Simulation summary

| Compound | System | Functional | Remark | Molecular adsorption energy (negative if bound) [eV] |
|---|---|---|---|---|
| bare (100) face of TiN | MoCl5 adsorbed on a full inhibitor layer of pyridine (bound by pyridine → C5H4N* + ½ H2; 4.5 per nm²), 1.78 nm² supercell | r²SCAN+rVV10 | not checked against measurements; its electronic state is in doubt; the adsorbed precursor is ionized, so this holds only at about one per cell | -2.52 |
| amorphous SiO₂ with 4.1 OH/nm² | H2 adsorbed on a full inhibitor layer of benzotriazole (bound by benzotriazole + OH* → C6H4N3* + H2O; 2.1 per nm²), 1.45 nm² supercell | r²SCAN+rVV10 | this method missed its lab check on layers' densities and losses; one patch of a glass that a learned potential made; the slab has a lower form | -0.06 |
| amorphous Si₃N₄ with 4.3×10¹⁴ cm⁻² NH₂ and 4.3×10¹⁴ cm⁻² NH | tricarbonyl(trimethylenemethane)ruthenium adsorbed on a full inhibitor layer of butyltrihydroxysilane (bound by Si(nBu)(OH)3 + NH2* → SiC4H11O3* + NH3; 3.4 per nm²), 1.16 nm² supercell | ωB97M-V//r²SCAN+rVV10 | not checked against measurements; one patch of a glass that a learned potential made; the slab has a lower form | -0.62 |
| amorphous Al₂O₃ with 7.2 OH/nm² | MoO2Cl2 adsorbed on a full inhibitor layer of iodoethane (bound by EtI + H* → C2H5* + HI; 4.5 per nm²), less one molecule per cell,, 1.11 nm² supercell | HSE06-D3(BJ)//r²SCAN+rVV10 | not checked against measurements; one patch of a glass that a learned potential made; the slab has a lower form | -1.22 |